Computed values

crystal; case; method; remark; result
CH3 on MeCp-covered Rh(111) (MeCp coverage 1.9 nm⁻²); slab area 1.57 × 10⁻¹⁴ cm² per cell; RPBE//rev-vdW-DF2; the same calculation in rev-vdW-DF2 missed its lab check on clean surfaces; adsorption energy E_ads (negative = bound) -1.45 eV
SiH4(ads) on TiSi2(111) (C54 phase, Si-terminated, precovered with CH3 at 10.3 × 10¹⁴ cm⁻²); slab area 1.36 × 10⁻¹⁴ cm² per cell; rev-vdW-DF2; "this method missed its lab check on clean surfaces; the surface itself rearranges; the layer has a lower arrangement that the search missed; may include a further rebuilding of the surface"; adsorption energy E_ads (negative = bound) -0.23 eV
Al(CH3)2Cl on the Al/Sc-terminated (111) surface of Al3Sc at an initial CH3 coverage of 8.6 nm⁻²; slab area 1.16 × 10⁻¹⁴ cm² per cell; r2SCAN+rVV10//rev-vdW-DF2; the same calculation in rev-vdW-DF2 missed its lab check on clean surfaces; adsorption energy E_ads (negative = bound) -0.69 eV
SF6 on the OH/H-terminated Si0.5Ge0.5(100) surface (OH on each dimer's Si, H on its Ge, on alternate sides of the row); adsorbed as the whole molecule, 0.82 per square nanometre; HSE06-D3//r2SCAN+rVV10; "not checked against measurements; one random arrangement of the alloy; at best metastable, as a reacted form is lower in r2SCAN+rVV10"; adsorption energy (negative if bound) -0.24 eV
atomic N adsorbed on InP(100)-(2×2), ending in P dimers with one H each; coverage 0.72 per nm²; ωB97M-V//r2SCAN+rVV10; "not checked against measurements; at best metastable, as a reacted form is lower in r2SCAN+rVV10"; "adsorption energy (negative if bound) -3.80 eV; ΔE_ads relative to ½ N2(g) 1.20 eV"
Al(C2H5)3 adsorbed on Al/Ir-terminated IrAl(110) precovered with 6.8 Cl per nm²; 1.02 nm² cell; optB88-vdW//rev-vdW-DF2; "the same calculation in rev-vdW-DF2 missed its lab check on clean surfaces; an adsorbed state may be short-lived; it may split as it lands"; adsorption energy E_ads (negative = bound) -1.48 eV
SiCl4/CO-covered tetragonal MoSi2(112) (Si-terminated, 8.1 CO/nm²); slab area 1.24 × 10⁻¹⁴ cm² per cell; optB88-vdW//rev-vdW-DF2; "the same calculation in rev-vdW-DF2 missed its lab check on clean surfaces; the surface itself rearranges; the layer rearranges into a lower form than its reference; an adsorbed state may be short-lived; the layer has a lower arrangement that the search missed; may include a further rebuilding of the surface"; "adsorption energy E_ads (negative = bound) -0.66 eV; change in adsorbate binding energy from the clean surface (positive = weakened, negative = strengthened) -0.15 eV"
O3 adsorbed on bare monoclinic ZrO2(001); coverage 0.93 per nm², intact; ωB97M-V//r2SCAN+rVV10; "the surface is metastable, as it has a lower form; at best metastable, as a reacted form is lower in r2SCAN+rVV10; a bond of the surface opens"; adsorption energy (negative if bound) -2.00 eV
AlH(N(CH3)2)2/Al-terminated Ni2Al3(10-11); -; r2SCAN+rVV10//rev-vdW-DF2; the same calculation in rev-vdW-DF2 missed its lab check; "adsorption energy E_ads (negative = bound) -3.44 eV; energy of formation from Al(s), CH4(g), NH3(g) and H2(g) 0.79 eV"
C2H4 on θ-TaN(0001) with a full NH layer in place of the next N layer; adsorbed as the whole molecule, 1.12 per square nanometre; vdW-DF2; "not checked against measurements; an idealized termination"; adsorption energy (negative if bound) -0.21 eV
adsorbed CH3 on Ir(111) with preadsorbed O at 9.7 atoms/nm²; slab area 1.03 × 10⁻¹⁴ cm² per cell; r2SCAN+rVV10//rev-vdW-DF2; "the same calculation in rev-vdW-DF2 missed its lab check on clean surfaces; the layer rearranges into a higher form than its reference, and a lower one may exist; the search may have missed a lower arrangement of the layer"; "adsorption energy E_ads (negative = bound) -1.89 eV; change in adsorbate binding energy from the clean surface (positive = weakened, negative = strengthened) 0.27 eV"
Ni(CH2CHCH2)2 on H-precovered (7.6 nm⁻²) Ni-terminated δ-Ni2Si(100), b<a<c; slab area 1.05 × 10⁻¹⁴ cm² per cell; optB88-vdW//rev-vdW-DF2; the same calculation in rev-vdW-DF2 missed its lab check on clean surfaces; adsorption energy E_ads (negative = bound) -2.44 eV
surface-bound AlF2I on aluminum-terminated NiAl(100); -; RPBE//rev-vdW-DF2; the same calculation in rev-vdW-DF2 missed its lab check; "adsorption energy E_ads (negative = bound) -2.12 eV; energy of formation from Al(s), HF(g), HI(g) and H2(g) -5.36 eV"
Co(acac)3 adsorbed on Si-terminated CoSi2(111) precovered with 16.1 Si per nm²; 1.49 nm² cell, acac: acetylacetonate; RPBE//rev-vdW-DF2; the same calculation in rev-vdW-DF2 missed its lab check on clean surfaces; adsorption energy E_ads (negative = bound) 1.20 eV
atomic I adsorbed on Ru(0001) precovered with 9.8 O per nm²; 1.02 nm² cell; r2SCAN+rVV10//rev-vdW-DF2; the same calculation in rev-vdW-DF2 missed its lab check on clean surfaces; "adsorption energy E_ads (negative = bound) -3.20 eV; change in adsorbate binding energy from the clean surface (positive = weakened, negative = strengthened) 0.70 eV"
Al(CH3)3 adsorbed on Al-terminated θ-CuAl2(001) precovered with 3.8 (Cp) per nm²; slab area 1.83 × 10⁻¹⁴ cm² per cell; rev-vdW-DF2; "this method missed its lab check on clean surfaces; the surface itself rearranges; the search may have missed a lower arrangement of the layer"; adsorption energy E_ads (negative = bound) -0.83 eV
PtF3 adsorbed on Si-terminated PtSi(011) (axes b < a < c) precovered with 12.7 Pt per nm²; slab area 1.58 × 10⁻¹⁴ cm² per cell; rev-vdW-DF2; "this method missed its lab check on clean surfaces; the surface itself rearranges; a bond is so stretched that an adsorbate may be little more than its pieces; the layer rearranges into a lower form than its reference; an adsorbed state may be short-lived; the layer has a lower arrangement that the search missed; the layer is metastable"; adsorption energy E_ads (negative = bound) -3.98 eV
C2H5OH adsorbed on bare Re(0001); adsorbed as the whole molecule, 0.95 per square nanometre; r2SCAN+rVV10; this method missed its lab check; adsorption energy (negative if bound) -0.99 eV
O2 adsorbed on bare tetragonal SrTiO3(001) with TiO2 termination; adsorbed as the whole molecule, 0.83 per square nanometre; HSE06-D3//r2SCAN+rVV10; "not checked against measurements; the real surface's reconstruction is left out"; adsorption energy (negative if bound) -0.18 eV
CHF3 adsorbed on Cl-terminated Si(111), with one Cl on each top Si atom; adsorbed as the whole molecule, 0.87 per square nanometre; ωB97M-V//r2SCAN+rVV10; not checked against measurements; adsorption energy (negative if bound) -0.17 eV
HI adsorbed on Si-terminated IrSi(011) (axes b < a < c) precovered with 8.9 I per nm²; slab area 1.57 × 10⁻¹⁴ cm² per cell; r2SCAN+rVV10//rev-vdW-DF2; the same calculation in rev-vdW-DF2 missed its lab check on clean surfaces; adsorption energy E_ads (negative = bound) -0.35 eV
Hacac(enol)/clean ZrN(100) adsorption system; adsorbed as the whole molecule, 0.73 per square nanometre; r2SCAN+rVV10; this method missed its lab check; adsorption energy (negative if bound) -3.19 eV
CH2NH on Al-terminated D0₂₃-ZrAl3(110); -; RPBE//rev-vdW-DF2; the same calculation in rev-vdW-DF2 missed its lab check; "adsorption energy E_ads (negative = bound) -1.08 eV; formation energy (gas-phase references: CH4, NH3, H2) 1.38 eV"
SiMe3(NMe2) adsorbed on hydroxylated α-Al2O3(1-102), with 4.1 terminal OH and 4.1 bridging OH per nm²; adsorbed as the whole molecule, 0.82 per square nanometre; r2SCAN+rVV10; not checked against measurements; adsorption energy (negative if bound) -0.82 eV